First-principles data

otherwise H-covered Ge(110), band of the bend of GeH bonded to three Ge (4 modes per cell) at the reacting site after the step SiH3CH3(g) → SiH2CH3* + H* (at two bonded surface atoms (bare Ge and bare Ge)), 1.4 nm² cell by DFT-PBEsol (remark: not checked against measurements; the product may have lower forms) -> out-of-plane IR intensity per cell 2.7 km/mol
a-SiO₂ with 4.1 surface OH sites per nm², band of the bend of OH bonded to Si (mixed with the Si-O stretch of OH bonded to Si; motion of the slab's own bonds; the higher in wavenumber of 2 such; 2 modes per cell) at the reacting site before the step O-H* + O-SiCl3* → (O)2SiCl2* + HCl (earlier: SiCl4 binds at O-H and loses Cl as HCl), A_cell = 1.5 nm² by r2SCAN+rVV10 (remark: not checked against measurements; one small patch, and a learned potential made the glass) -> out-of-plane IR intensity per cell 13 km/mol
H-terminated Si(110) (apart from the reaction site), band of the Si-Si stretch of SiH3 bonded to Si (mixed with the motion of the slab's own bonds; one mode per cell) at the reacting site before the step SiH3* → SiH* + H2(g) (at two bonded surface atoms (Si-SiH3 and Si-H)), A_cell = 1.3 nm² by rev-vdW-DF2 (remark: not checked against measurements; less sure, as it couples to atoms that were held) -> out-of-plane IR intensity per cell 0.1 km/mol
hydroxyl-covered (0001) face of alpha-Al₂O₃ with 15.3 bridged OH groups/nm², band of the bend of CH bonded to two C (mixed with the C-C stretch of CH bonded to two C; bend of CH bonded to two C and Hf; the 3rd highest in wavenumber of 7 such; one mode per cell) at the reacting site after the step O-H* + Hf(MeCp)2Me(OMe) → O-Hf(MeCp)2(OMe)* + CH4, A_cell = 1.4 nm² by DFT-PBEsol (remark: not checked against measurements; the product may have lower forms) -> out-of-plane IR intensity per cell 2.0 km/mol